compound	symmetry	method	result
WIn2Ba3O9	P-3m1, trigonal	r2SCAN	density-of-states mass of conduction electrons 9.3 mₑ; conduction-band effective DOS at 300 K 7.1e+20 cm⁻³; energy offset of the second conduction band from the first 0.09 eV; hole mass 3.0 mₑ; valence band DOS mass 6.8 mₑ; effective density of states at the valence band edge at 300 K 4.5e+20 cm⁻³
AlAg2La3	P4/mmm, tetragonal	r2SCAN	elastic shear modulus 20.3 GPa; Young modulus 54.0 GPa; Poisson's ratio ν 0.33; mass per unit volume 6.58 g cm⁻³; bulk modulus 52.7 GPa; universal anisotropy index A^U 0.97
Mg4SnSi	R-3m	r2SCAN	mean atomic volume 23.4 Å3/atom
Aurivillius-phase Nb2Bi2BaO9	-	r²SCAN shifted to the HSE06 gap	n(0) 2.34; clamped-ion dielectric permittivity ε(∞) 5.46; n at 589 nm 2.42; birefringence in the long-wavelength limit 0.046; Δn(589 nm) 0.051; constringence 22
AuNiSc2C	P4/mmm, tetragonal	r2SCAN	V_zz(Sc) -8.05 ×10²¹ V/m²; η_Q(Sc) 0.06; magnitude of the Sc quadrupole coupling constant 42.8 MHz; maximum scandium nuclear quadrupole resonance (NQR) frequency 9.17 MHz; V_zz(Ni) -5.48 ×10²¹ V/m²; η_Q(Ni) 0.00
ZnMg5	Pmma, orthorhombic	r2SCAN	mean atomic volume 21.0 Å3/atom
RbPoO3H	P-1, triclinic	r²SCAN shifted to the HSE06 gap with spin–orbit coupling	n (λ = 589 nm, E at 14° to b) 1.84; index of refraction at 36° to the a-axis for a wavelength of 589 nm 2.00; index of refraction at 54° to the a-axis for a wavelength of 589 nm 2.01
Tl8TeCl6	R-3, rhombohedral	r²SCAN+rVV10	E_hull 88 meV/atom; cohesive energy (E_coh) 2.90 eV per atom; mass per unit volume 6.71 g cm⁻³; ΔE_f with SOC -0.871 eV per atom